First-principles data

According to r²SCAN, a Zn atom (bonded to 4 O; 3.30 Å from the defect) at interstitial H (charge -1; as H on metal; nearest metals Ga at 1.6 Å, Zn at 1.8 Å, Zn at 2.9 Å, Zn at 3.2 Å and Zn at 3.3 Å) in InGaZnO₄ in the amorphous phase (remark: not checked against measurements; a learned potential made the glass; the structure isn't a minimum in HSE06; usually not the lowest form at this charge; without the cell's charged background, about 0.2 eV higher per unit of positive charge; with the core hole its sign may differ) has an initial-state Zn 1s binding-energy shift (relative to its element's mean in the defect-free film) of -0.37 eV and an initial-state Zn 1s binding-energy shift (relative to the same atom without the defect) of -0.15 eV.
According to r²SCAN, a Zn atom (bonded to 4 O; 2.56 Å from the defect) at interstitial H (charge -1; as a hydroxyl; nearest metals Zn at 2.4 Å, Zn at 2.5 Å, Zn at 2.6 Å, Ga at 2.6 Å and Zn at 3.0 Å) in amorphous In-Ga-Zn oxide (In:Ga:Zn = 1:3:6) (remark: not checked against measurements; a learned potential made the glass; metals trap two of the electrons, and in HSE06 such forms are almost never as stable as charge +1; includes a lasting rearrangement of the glass; without the cell's charged background, about 0.2 eV higher per unit of positive charge; with the core hole its sign may differ) has an initial-state Zn 1s binding-energy shift (relative to its element's mean in the defect-free film) of 0.00 eV and an initial-state Zn 1s binding-energy shift (relative to the same atom without the defect) of 0.03 eV.
According to r²SCAN, a Zn atom (bonded to 4 O; 3.81 Å from the defect) at interstitial H (charge -1; as H on metal; nearest metals Zn at 1.7 Å, Zn at 1.7 Å, Zn at 2.6 Å, Zn at 2.6 Å and Zn at 2.7 Å) in amorphous ternary oxide containing indium and zinc in a mole ratio of 1 to 3 (remark: not checked against measurements; a learned potential made the glass; usually not the lowest form at this charge; without the cell's charged background, about 0.2 eV higher per unit of positive charge; with the core hole its sign may differ) has an initial-state Zn 1s binding-energy shift (relative to its element's mean in the defect-free film) of -0.23 eV and an initial-state Zn 1s binding-energy shift (relative to the same atom without the defect) of -0.15 eV.